Calculated properties

an As dangling bond (backed by one As, one Ga and one In) with added NH2 near the interface of Al2O3 on As-terminated In0.5Ga0.5As(001) (1.3 Å into the In0.5Ga0.5As from interface 2, the lower As-terminated (001) face of In0.5Ga0.5As against Al2O3) was studied in HISS (remark: one site in one model; the defect moves or rebonds away from this site; the site was built around H, so may be tight; a lower structure may be missing; the passivant also bonds to other atoms; its depth differs with its charge; not checked against measurements), where its binding energy (bound if positive) w.r.t. the free NH₂ radical, p-type limit with E_F at the VBM of In₀.₅Ga₀.₅As equals 2.85 eV.